DFT results

At the PET-OMat-S (machine-learned potential) level, orthorhombic Ba₂CuCrF₈ (No. 69) (+0.75% biaxial strain in the (100) plane) shows an E(ε) − E(0) of 0.563 meV atom⁻¹ and a direction-averaged in-plane stress σ_ip (positive for tension) of 0.700 GPa.
According to LDA, rhombohedral MgZnO₂ (No. 166) (-1.5% biaxial strain in the (0001) plane, other dimensions held) has an E(ε) − E(0) of 6.372 meV atom⁻¹ and a direction-averaged in-plane stress σ_ip (positive for tension) of -7.404 GPa.
At the PET-MAD-S 1.6 (machine-learned potential) level, orthorhombic ZrTi₂VC₄ (No. 47) (-1.2% biaxial strain in the (001) plane) shows an E(ε) − E(0) of 5.191 meV atom⁻¹ and a direction-averaged in-plane stress σ_ip (positive for tension) of -6.635 GPa.
According to Stillinger-Weber (force field), tetragonal Zn₅S₂Se₂Te (No. 119) (+1% uniaxial strain along [001]) has an E(ε) − E(0) of 0.460 meV atom⁻¹ and a σ (uniaxial, tension positive) of 0.637 GPa.
At the PET-OMAD-S (machine-learned potential) level, anatase (titanium(IV) oxide) (+2% uniaxial strain along [001]) shows an E(ε) − E(0) of 1.514 meV atom⁻¹ and a σ (uniaxial, tension positive) of 2.140 GPa.
According to PBE+D3(BJ), InGa7Se4S4 (Cm) (-1% uniaxial strain along [010]) has an E(ε) − E(0) of 0.714 meV atom⁻¹ and a σ (uniaxial, tension positive) of -0.904 GPa.
At the PET-OMAD-S (machine-learned potential) level, matlockite (PbFCl) (No. 129) (-2% biaxial strain in the (100) plane) shows an E(ε) − E(0) of 3.759 meV atom⁻¹ and a direction-averaged in-plane stress σ_ip (positive for tension) of -1.499 GPa.
According to rev-vdW-DF2, monoclinic Sn₃GeO₄ (No. 12) (-1.5% uniaxial strain along [001]) has an E(ε) − E(0) of 0.602 meV atom⁻¹ and a σ (uniaxial, tension positive) of -0.519 GPa.
According to PET-OMat-S (machine-learned potential), Tl2BiSbTe4 (C2/m) (-0.75% uniaxial strain along [100]) has an E(ε) − E(0) of 0.119 meV atom⁻¹ and a σ (uniaxial, tension positive) of -0.141 GPa.
At the r²SCAN level, kesterite copper zinc tin selenide (No. 82) (-1.5% biaxial strain in the (001) plane) shows an E(ε) − E(0) of 2.586 meV atom⁻¹ and a direction-averaged in-plane stress σ_ip (positive for tension) of -1.160 GPa.
At the GGA-PBEsol level, tetragonal AlInGa₂As₄ (No. 115) (-2.25% uniaxial strain along [110], other dimensions held) shows an E(ε) − E(0) of 4.070 meV atom⁻¹ and a σ (uniaxial, tension positive) of -2.326 GPa.
At the MACE-MPA-0 (machine-learned potential) level, ScInN2 (P3m1) (+2.4% biaxial strain in the (0001) plane) shows an E(ε) − E(0) of 10.19 meV atom⁻¹ and a direction-averaged in-plane stress σ_ip (positive for tension) of 4.117 GPa.
According to rigid-ion Morse (force field), SrCaZrTiO6 (P4/n) (+2.4% uniaxial strain along [110]) has an E(ε) − E(0) of 4.629 meV atom⁻¹ and a σ (uniaxial, tension positive) of 4.730 GPa.
According to MACE-MPA-0 (machine-learned potential), zinc telluride (-0.75% biaxial strain in the (001) plane) has an E(ε) − E(0) of 0.582 meV atom⁻¹ and a direction-averaged in-plane stress σ_ip (positive for tension) of -0.418 GPa.
At the MACE-MPA-0 (machine-learned potential) level, monoclinic Hf₅SnN₆ (No. 12) (+1.2% biaxial strain in the (010) plane) shows an E(ε) − E(0) of 2.413 meV atom⁻¹ and a direction-averaged in-plane stress σ_ip (positive for tension) of 2.738 GPa.
According to PET-MAD-S 1.6 (machine-learned potential), Pb6SeTe5 (P2/m) (+1.5% shear strain between [100] and [001]) has an E(ε) − E(0) of 0.866 meV atom⁻¹ and a shear component of the stress tensor of 0.542 GPa.
At the rev-vdW-DF2 level, rhombohedral WMoS₃Se (No. 160) (+3% biaxial strain in the (0001) plane) shows an E(ε) − E(0) of 25.31 meV atom⁻¹ and a direction-averaged in-plane stress σ_ip (positive for tension) of 7.133 GPa.
According to PET-OMat-S (machine-learned potential), monoclinic PtNiGeSi (No. 6) (+2% biaxial strain in the (010) plane, other dimensions held) has an E(ε) − E(0) of 11.16 meV atom⁻¹ and a direction-averaged in-plane stress σ_ip (positive for tension) of 5.796 GPa.
At the SevenNet-l3i5 (machine-learned potential) level, monoclinic Co₂PtNiSi₄ (No. 6) (-2.4% uniaxial strain along [010]) shows an E(ε) − E(0) of 1.203 meV atom⁻¹ and a σ (uniaxial, tension positive) of -1.264 GPa.
At the MACE-MPA-0 (machine-learned potential) level, rhombohedral Sr₂LaRuO₆ (No. 148) (+3% biaxial strain in the (11-20) plane, other dimensions held) shows an E(ε) − E(0) of 19.83 meV atom⁻¹ and a direction-averaged in-plane stress σ_ip (positive for tension) of 6.520 GPa.
At the GFN1-xTB (tight binding) level, TiS2 (P63/mmc) (-1.5% uniaxial strain along [0001]) (remark: doubtful: it relaxed to a cell whose proportions differ from the given one's by over 8%) shows an E(ε) − E(0) of 1.122 meV atom⁻¹ and a σ (uniaxial, tension positive) of -1.452 GPa.
According to GGA-PBEsol, hexagonal KCaCO₃F (No. 187) (-1.2% biaxial strain in the (0001) plane) has an E(ε) − E(0) of 2.082 meV atom⁻¹ and a direction-averaged in-plane stress σ_ip (positive for tension) of -1.635 GPa.
At the PET-MAD-S 1.6 (machine-learned potential) level, GeZrO4 (Cmmm) (+2% uniaxial strain along [010], other dimensions held) shows an E(ε) − E(0) of 6.382 meV atom⁻¹ and a σ (uniaxial, tension positive) of 8.880 GPa.
According to GGA-PBEsol, Ba3Zr2O7 (I4/mmm) (+3% shear strain between [110] and [001]) has an E(ε) − E(0) of 2.453 meV atom⁻¹ and a shear component of the stress tensor of 1.647 GPa.